{"compound": "amorphous InGaZnO4 of low density (4.75 g/cm³)", "system": "Zn atom (bonded to 4 O; to 5 O without the defect; 2.07 Å from the defect) at an O vacancy (charge 0; the missing O was bonded to 1 In, 1 Ga and 2 Zn; nearest metals Zn at 2.1 Å, Ga at 2.2 Å, In at 2.3 Å, Zn at 2.4 Å and Zn at 3.0 Å)", "method": "HSE06 on r²SCAN geometries", "remark": "such values missed their lab check; a learned potential made the glass", "⁶⁷Zn quadrupolar coupling constant C_Q [MHz]": -20.0}